DFT results

Within DFT-HSE06, rhombohedral La₃PrZr₄O₁₄ (lanthanum praseodymium zirconium oxide) (R-3m) (remark: 4f levels left out) is found to have a theoretical minimum vertical gap between the valence and conduction bands of 5.54 eV.

monoclinic C₆H₆N₂OS₂ (P2₁) was studied in r²SCAN+rVV10, where its ⟨V_Bader⟩(C) equals 10.8 Å3, its ⟨V_Bader⟩(H) equals 5.3 Å3, its ⟨V_Bader⟩(O) equals 18.7 Å3, its ⟨V_Bader⟩(N) equals 15.7 Å3 and its ⟨V_Bader⟩(S) equals 20.8 Å3.

Within DFT-r2SCAN, trigonal ordered Cs₀.₅K₁.₅ZnH₄ (P-3m1) is found to have a number of 5p electrons per cesium atom in filled states of 6.0, an occupied Cs 5p band centre relative to the VBM of -7.94 eV, a number of 3p electrons per potassium atom in filled states of 6.0, an occupied K 3p band centre relative to the VBM of -12.98 eV, a number of 3d electrons per zinc atom in filled states of 10 and an occupied Zn 3d band centre relative to the VBM of -4.89 eV.

orthorhombic TlMo₂O₂Cl₇ (Pmmn) was studied in r²SCAN+U+rVV10, where its elastic stiffness constant C11 equals 32.2 GPa, its elastic stiffness constant C12 equals 11.0 GPa, its elastic stiffness constant C13 equals 11.7 GPa, its elastic stiffness constant C22 equals 35.1 GPa, its elastic stiffness constant C23 equals 8.7 GPa and its elastic stiffness constant C33 equals 20.2 GPa.

Within DFT-r2SCAN, orthorhombic FrLiLa₂O₄ (francium lithium lanthanum oxide) (Cmcm) is found to have a La-site V_zz of -6.49 ×10²¹ V/m², a η_Q(La) of 0.96, a magnitude of C_Q(La) of 32.3 MHz and a frequency of the uppermost La NQR line of 6.24 MHz.

Within r²SCAN+rVV10, trigonal Li₂CeBr₆ (lithium cerium bromide) (P-31m) is found to have a Li-site V_zz of 0.00 ×10²¹ V/m², a Ce-site V_zz of 3.43 ×10²¹ V/m², a η_Q(Ce) of 0.00, a Br-site V_zz of 5.48 ×10²¹ V/m², a η_Q(Br) of 0.22 and a magnitude of C_Q(Br) of 40.9 MHz.

Within DFT-r2SCAN, monoclinic Sc₂Pd₂Ag intermetallic (C2/c) is found to have a DOS(E_F) of 0.57 per eV per atom.

Within r²SCAN shifted to the HSE06 gap, tetragonal yttrium molybdate (P-42₁m) is found to have a photon energy hν at the 1 per micron onset of direct absorption of 5.22 eV, a theoretical onset–gap separation (E_onset − E_gap) of 0.19 eV, a photon energy hν at the 10 per micron onset of direct absorption of 5.57 eV, a linear absorption coefficient (direct transitions, 589 nm) of 0.00 per μm and an ideal solar cell efficiency for a 0.5 μm thick absorber with direct absorption only of 0.0 %.